## O vacancy close to the GaN(0001)/HfO2 interface, 4.8 Å into the amorphous HfO2 from interface 1, the Ga face, (0001), of GaN against HfO2, total charge +1, reaction: H in the O vacancy → the vacancy + H on a nearby anion
HISS + transition-state theory with a kT/h prefactor results
remark: one path at one site in one model; a higher saddle may be missing; not checked against measurements
log10 of the zero-point-corrected forward rate per second (at 125 °C): -21.2
log10 of the zero-point-corrected forward rate per second (at 400 °C): -7.0
log10 of the zero-point-corrected reverse rate per second (at 125 °C): 7.4
log10 of the zero-point-corrected reverse rate per second (at 400 °C): 9.9

## near-interfacial O vacancy in the am-Al2O3/ZnO(11-20) heterostructure, 3.8 Å into the ZnO from interface 1, total charge 0, reaction: the O vacancy + H2 → 2 H on its cations
HISS + transition-state theory with a kT/h prefactor results
remark: one path at one site in one model; not checked against measurements
log10 of the zero-point-corrected forward rate per second (at 125 °C): 10.0
log10 of the zero-point-corrected forward rate per second (at 400 °C): 11.4
log10 of the zero-point-corrected reverse rate per second (at 125 °C): -10.3
log10 of the zero-point-corrected reverse rate per second (at 400 °C): -0.6

## Si dangling bond back-bonded to three C atoms near the interface of SiO2 on the polar faces of 4H-SiC (model 3), 0.6 Å into the 4H-SiC from interface 1, the Si face, (0001), of 4H-SiC against SiO2, total charge 0, reaction: Si• + HF → Si-F + H
LC-ωPBE + transition-state theory with a kT/h prefactor results
remark: one path at one site in one model; the released atom ends up bonded, not free; not checked against measurements
log10 of the zero-point-corrected forward rate per second (at 125 °C): 0.9
log10 of the zero-point-corrected forward rate per second (at 400 °C): 6.0
log10 of the zero-point-corrected reverse rate per second (at 125 °C): -37.4
log10 of the zero-point-corrected reverse rate per second (at 400 °C): -16.6

## regular Al-Sn bond near the interface of amorphous Al2O3 on SnO(001), 0.7 Å into the SnO from interface 1, total charge 0, reaction: Al-Sn + NH3 → Al-NH2 + H-Sn
HSE06+D3(BJ) + transition-state theory with a kT/h prefactor results
remark: one path at one site in one model; may include a change elsewhere in the stack; not checked against measurements
log10 of the zero-point-corrected forward rate per second (at 125 °C): -19.3
log10 of the zero-point-corrected forward rate per second (at 400 °C): -5.9
log10 of the zero-point-corrected reverse rate per second (at 125 °C): -6.8
log10 of the zero-point-corrected reverse rate per second (at 400 °C): 1.5

## Si_2O≡Si dangling bond near the Si(001)/HfSiO4 interface, 0.6 Å into the Si from interface 2, the lower (001) face of Si against HfSiO4, total charge 0, reaction: Si-Cl + H2O → Si-OH + HCl
r2SCAN+rVV10 + transition-state theory with a kT/h prefactor results
remark: one path at one site in one model; more than one step, with one saddle converged; not checked against measurements
log10 of the zero-point-corrected forward rate per second (at 125 °C): -5.5
log10 of the zero-point-corrected forward rate per second (at 400 °C): 2.3
log10 of the zero-point-corrected reverse rate per second (at 125 °C): 10.8
log10 of the zero-point-corrected reverse rate per second (at 400 °C): 11.9

## ordinary Si-O bond near the interface of Al2O3 with Si(001), 0.0 Å into the Si from interface 1, the upper (001) face of Si against Al2O3, total charge 0, reaction: Si-O + HF → Si-F + H-O
r2SCAN + transition-state theory with a kT/h prefactor results
remark: one path at one site in one model; not checked against measurements
log10 of the zero-point-corrected forward rate per second (at 125 °C): -15.9
log10 of the zero-point-corrected forward rate per second (at 400 °C): -3.9
log10 of the zero-point-corrected reverse rate per second (at 125 °C): 1.6
log10 of the zero-point-corrected reverse rate per second (at 400 °C): 6.4

## V_O near the a-Hf0.5Zr0.5O2/a-SiO2 interface, 5.4 Å into the amorphous SiO2 from interface 1, total charge 0, reaction: Si-Si + H2 → Si-H + H-Si
RPBE + transition-state theory with a kT/h prefactor results
remark: one path at one site in one model; not checked against measurements
log10 of the zero-point-corrected forward rate per second (at 125 °C): -32.9
log10 of the zero-point-corrected forward rate per second (at 400 °C): -14.0

## N dangling bond bonded to two Si and one Ga, close to the interface of Si3N4 on polar Al0.25Ga0.75N faces, 1.4 Å into the amorphous Si3N4 from interface 1, the metal face, (0001), of Al0.25Ga0.75N against Si3N4, total charge 0, reaction: N-H + H′2 → N-H′ + HH′
r2SCAN + transition-state theory with a kT/h prefactor results
remark: one path at one site in one model; more than one step, with one saddle converged; not checked against measurements
log10 of the zero-point-corrected forward rate per second (at 125 °C): -6.7
log10 of the zero-point-corrected forward rate per second (at 400 °C): 1.6
log10 of the zero-point-corrected reverse rate per second (at 125 °C): -6.7
log10 of the zero-point-corrected reverse rate per second (at 400 °C): 1.6